First-principles data

We ran DFT (PBEsol) on TaN (P-62m) and found that its density of states within about 0.4 eV of the Fermi energy is 0.106 states/eV per atom.
We ran PW91+SOC on Nb2CAs MAX phase and found that its density of states within about 0.4 eV of the Fermi energy is 0.353 states/eV per atom.
We ran DFT-LDA on Al9Nb3Ti4 (P4/mmm, no. 123) and found that its density of states within about 0.4 eV of the Fermi energy is 0.654 states/eV per atom.
When VTi5N6 (C2/m, no. 12) is calculated with DFT-LDA, the density of states within about 0.4 eV of the Fermi energy is 0.484 states/eV per atom.
When β-Nb2C is calculated with DFT (PBE), the density of states within about 0.4 eV of the Fermi energy is 0.487 states/eV per atom.
When Zr2CSi (Pmc21) is calculated with r²SCAN+SOC, the density of states within about 0.4 eV of the Fermi energy is 0.283 states/eV per atom.
When GeIn2Te4 (R3m, no. 160) is calculated with r²SCAN+rVV10, the density of states within about 0.4 eV of the Fermi energy is 0.229 states/eV per atom.
When a boron dopant on an oxygen site in AgO (P42/mmc, no. 131) (25% B-doped, under -0.8% (001) epitaxial strain) is calculated with DFT (PBE) (remark: doubtful: the average over energy may be far from the value at the Fermi level itself, and can even change the other way), the density of states within about 0.4 eV of the Fermi energy is 0.279 states/eV per atom.
When Cu2Ag3Al (P2/m) is calculated with DFT-LDA, the density of states within about 0.4 eV of the Fermi energy is 0.296 states/eV per atom.
We ran DFT (r2SCAN) on ZrTe (P-6m2) and found that its density of states within about 0.4 eV of the Fermi energy is 0.228 states/eV per atom.
We ran DFT-LDA on a neutral selenium-on-sulfur antisite defect in MoTiS2Se2 (P-6m2, no. 187) (calculated in a cell of 24 atoms) and found that its density of states within about 0.4 eV of the Fermi energy is 0.383 states/eV per atom.
We ran DFT-LDA on Li5Al4 (C2/m) and found that its density of states within about 0.4 eV of the Fermi energy is 0.159 states/eV per atom.
When a bromine dopant on a sulfur site (site 4 of 4) in 6R-TaS2 (1 in every 16 substituted) is calculated with r²SCAN+rVV10, the density of states within about 0.4 eV of the Fermi energy is 0.403 states/eV per atom.
We ran DFT (PBEsol) on 1T-PtSe2 (P-3m1, no. 164) and found that its density of states within about 0.4 eV of the Fermi energy is 0.261 states/eV per atom.
We ran revTPSS on a neutral oxygen self-interstitial in Ir2RuWO8 (Cmmm, no. 65) (calculated in a cell of 24 atoms) and found that its density of states within about 0.4 eV of the Fermi energy is 0.390 states/eV per atom.
When V2CrTa3C6 (P-6) is calculated with r²SCAN+rVV10, the density of states within about 0.4 eV of the Fermi energy is 0.471 states/eV per atom and the energy of mixing ΔE_mix (reference states: VTaC2 and CrTaC2, both in space group P-6) is -25.14 meV per atom.
We ran LAK on GaIn2As2Sb (P3m1, no. 156) and found that its density of states within about 0.4 eV of the Fermi energy is 0.046 states/eV per atom.
We ran DFT (r2SCAN) on La2Mn3AuSi4 (C222) and found that its density of states within about 0.4 eV of the Fermi energy is 0.438 states/eV per atom, its spin polarization near the Fermi level is -5.93 % and its maximum local spin moment is 3.495 μ_B.
We ran DFT (PBE) on an antimony dopant on a silicon site in Ni3Si (P4/mmm, no. 123) (25% Sb-doped, under +2% (001) epitaxial strain) (remark: doubtful: the average over energy may be far from the value at the Fermi level itself, and can even change the other way) and found that its density of states within about 0.4 eV of the Fermi energy is 0.542 states/eV per atom.
When NiMoSi (F-43m, no. 216) is calculated with DFT (PBE), the density of states within about 0.4 eV of the Fermi energy is 1.000 states/eV per atom, the spin polarization near the Fermi level is 18.76 % and the maximum local spin moment is 1.095 μ_B.
When I substituting for Te in NbWS3Te (P3m1) (under +0.8% of biaxial strain in the (0001) plane (on the ordered crystal's own axes), 1 in 4) is calculated with DFT-LDA (remark: doubtful), the density of states within about 0.4 eV of the Fermi energy is 0.343 states/eV per atom.
We ran r²SCAN+rVV10 on MoTe2 (P21/m) and found that its density of states within about 0.4 eV of the Fermi energy is 0.295 states/eV per atom.
We ran DFT (PBE) on CuSrP (P63/mmc, no. 194) and found that its density of states within about 0.4 eV of the Fermi energy is 0.137 states/eV per atom.
When P substituting for B in Mo5B2Si (Fmmm) (1 in 8) is calculated with DFT-LDA, the density of states within about 0.4 eV of the Fermi energy is 0.628 states/eV per atom.